{"formula": "manganese fluoride (MnF2)", "sg": "I41/amd", "case": "ion: F, by: vacancy, directions: 1", "xc": "a search for hops corrected in HSE06 (with a learned potential, which alone relaxed some or all structures)", "HSE06 hybrid-functional diffusion barrier of fluorine vacancies along the easiest route [eV]": 0.11}